Simulation summary

With scalar-relativistic Hartree-Fock, we obtain for an isolated pair of neutral Si and Ca atoms (lowest electronic state found, relative to the separate atoms) (remark: not checked against measurements) an interaction energy at a separation of 1.6 Å of 10.04 eV, an interaction energy at a separation of 1.8 Å of 5.878 eV, an interaction energy at a separation of 2 Å of 2.953 eV, an interaction energy at a separation of 2.2 Å of 0.728 eV and an interaction energy at a separation of 2.4 Å of -0.496 eV.
Calculations on an isolated neutral Be–Zr atom pair (lowest electronic state found, relative to the separated-atom limit) with scalar-relativistic ωB97M-V (remark: not checked against measurements) yield an interaction energy at a separation of 0.1 Å of 10963.4 eV, an interaction energy at a separation of 0.125 Å of 7564.4 eV, an interaction energy at a separation of 0.15 Å of 5465.1 eV, an interaction energy at a separation of 0.2 Å of 3174.2 eV, an interaction energy at a separation of 0.25 Å of 2056.7 eV and an interaction energy at a separation of 0.3 Å of 1417.7 eV.
Calculations on an isolated neutral Al–Rh atom pair (lowest electronic state found, relative to the separated-atom limit) with scalar-relativistic PBE0 (remark: not checked against measurements) yield an interaction energy at a separation of 0.5 Å of 1109.9 eV, an interaction energy at a separation of 0.6 Å of 630.4 eV, an interaction energy at a separation of 0.7 Å of 380.9 eV, an interaction energy at a separation of 0.8 Å of 238.5 eV, an interaction energy at a separation of 0.9 Å of 150.8 eV and an interaction energy at a separation of 1 Å of 94.44 eV.
With scalar-relativistic MP2, we obtain for an isolated neutral He–Tc atom pair (lowest electronic state found, relative to the separated-atom limit) (remark: not checked against measurements) an interaction energy at a separation of 0.07 Å of 10160.8 eV, an interaction energy at a separation of 0.1 Å of 5924.7 eV, an interaction energy at a separation of 0.125 Å of 4095.9 eV, an interaction energy at a separation of 0.15 Å of 2966.7 eV, an interaction energy at a separation of 0.2 Å of 1732.5 eV and an interaction energy at a separation of 0.25 Å of 1125.2 eV.
Calculations on an isolated neutral Sb–La atom pair (lowest electronic state found, relative to the separated-atom limit) with scalar-relativistic r2SCAN (remark: not checked against measurements; r2SCAN's free La atom has a configuration that isn't the lowest in CCSD(T)) yield an interaction energy at a separation of 1.2 Å of 145.6 eV, an interaction energy at a separation of 1.3 Å of 101.5 eV, an interaction energy at a separation of 1.4 Å of 71.02 eV, an interaction energy at a separation of 1.5 Å of 49.46 eV, an interaction energy at a separation of 1.6 Å of 33.99 eV and an interaction energy at a separation of 1.8 Å of 15.33 eV.
Calculations on an isolated pair of neutral He and Rh atoms (lowest electronic state found, relative to the separate atoms) with scalar-relativistic Hartree-Fock (remark: not checked against measurements) yield an interaction energy at a separation of 0.7 Å of 67.73 eV, an interaction energy at a separation of 0.8 Å of 41.44 eV, an interaction energy at a separation of 0.9 Å of 25.91 eV, an interaction energy at a separation of 1 Å of 16.40 eV, an interaction energy at a separation of 1.1 Å of 10.53 eV and an interaction energy at a separation of 1.2 Å of 6.888 eV.
With scalar-relativistic ωB97M-V, we obtain for an isolated pair of neutral S and Cs atoms (lowest electronic state found, relative to the separate atoms) (remark: not checked against measurements) an interaction energy at a separation of 0.25 Å of 9119.4 eV, an interaction energy at a separation of 0.3 Å of 6065.6 eV, an interaction energy at a separation of 0.35 Å of 4095.9 eV, an interaction energy at a separation of 0.4 Å of 2872.4 eV, an interaction energy at a separation of 0.45 Å of 2089.8 eV and an interaction energy at a separation of 0.5 Å of 1569.8 eV.
Calculations on an isolated neutral Sc–Sn atom pair (lowest electronic state found, relative to the separated-atom limit) with scalar-relativistic LDA (remark: not checked against measurements) yield an interaction energy at a separation of 1.2 Å of 70.72 eV, an interaction energy at a separation of 1.3 Å of 47.01 eV, an interaction energy at a separation of 1.4 Å of 30.96 eV, an interaction energy at a separation of 1.5 Å of 19.85 eV, an interaction energy at a separation of 1.6 Å of 12.43 eV and an interaction energy at a separation of 1.8 Å of 4.054 eV.